{"formula": "kotulskite (PdTe)", "sg": "No. 194", "xc": "r2SCAN", "shear modulus μ [GPa]": 20, "Young's modulus [GPa]": 56}
{"formula": "Lu3TaO7", "sg": "No. 20", "xc": "r2SCAN", "shear modulus μ [GPa]": 91, "Young's modulus [GPa]": 230}
{"formula": "Hf2Ni3As3", "sg": "Pnma", "xc": "r2SCAN", "shear modulus μ [GPa]": 68, "Young's modulus [GPa]": 179}
{"formula": "Rb4V2O7", "sg": "No. 12", "xc": "r²SCAN+U", "shear modulus μ [GPa]": 17, "Young's modulus [GPa]": 43}
{"formula": "TlP", "sg": "F-43m", "xc": "r2SCAN", "shear modulus μ [GPa]": 27, "Young's modulus [GPa]": 70}
{"formula": "Sr2IrO3", "sg": "No. 71", "xc": "r2SCAN", "shear modulus μ [GPa]": 68, "Young's modulus [GPa]": 172}
{"formula": "Ta3Ir5", "sg": "Cmmm", "xc": "r²SCAN+rVV10", "shear modulus μ [GPa]": 158, "Young's modulus [GPa]": 407}
{"formula": "Sc4CoRu", "sg": "I422", "xc": "r2SCAN", "shear modulus μ [GPa]": 23, "Young's modulus [GPa]": 63}
{"formula": "Y2Ga3Ge", "sg": "Pmm2", "xc": "r2SCAN", "shear modulus μ [GPa]": 59}
{"formula": "Fe2Ni", "sg": "No. 63", "xc": "r2SCAN", "shear modulus μ [GPa]": 67, "Young's modulus [GPa]": 179}
{"formula": "ordered ZnTe0.75S0.25", "sg": "No. 215", "xc": "r²SCAN+rVV10", "shear modulus μ [GPa]": 27, "Young's modulus [GPa]": 70}
{"formula": "Ca2Mn3O8", "sg": "No. 12", "xc": "r²SCAN+U", "shear modulus μ [GPa]": 65, "Young's modulus [GPa]": 169}
{"formula": "Ca3SnTe4", "sg": "P4/mmm", "xc": "r²SCAN+rVV10", "shear modulus μ [GPa]": 27, "Young's modulus [GPa]": 67}
{"formula": "Ni5VO4(BO3)2", "sg": "No. 26", "xc": "r²SCAN+U", "shear modulus μ [GPa]": 81, "Young's modulus [GPa]": 212}
{"formula": "Sc4CSb2", "sg": "No. 139", "xc": "r2SCAN", "shear modulus μ [GPa]": 47, "Young's modulus [GPa]": 119}
{"formula": "La2Sc2Ga2O", "sg": "No. 139", "xc": "r2SCAN", "shear modulus μ [GPa]": 45, "Young's modulus [GPa]": 109}
{"formula": "YInS3", "sg": "No. 62", "xc": "r2SCAN", "shear modulus μ [GPa]": 21, "Young's modulus [GPa]": 58}
{"formula": "Y2RhSi2", "sg": "No. 12", "xc": "r2SCAN", "shear modulus μ [GPa]": 72, "Young's modulus [GPa]": 177}
{"formula": "ScHf5", "sg": "P-62m", "xc": "r2SCAN", "shear modulus μ [GPa]": 61, "Young's modulus [GPa]": 151}
{"formula": "MgAuF5", "sg": "P-1", "xc": "r2SCAN", "shear modulus μ [GPa]": 22, "Young's modulus [GPa]": 56}
{"formula": "ordered ScSe0.5S0.5", "sg": "No. 160", "xc": "r2SCAN", "shear modulus μ [GPa]": 62, "Young's modulus [GPa]": 154}
{"formula": "Ti4Rh3", "sg": "No. 139", "xc": "r2SCAN", "shear modulus μ [GPa]": 37, "Young's modulus [GPa]": 105}
{"formula": "anti-Ruddlesden–Popper Ba4As2O", "sg": "I4/mmm", "xc": "r2SCAN", "shear modulus μ [GPa]": 24, "Young's modulus [GPa]": 60}
{"formula": "FeCo4Ni7", "sg": "No. 2", "xc": "r2SCAN", "shear modulus μ [GPa]": 104, "Young's modulus [GPa]": 268}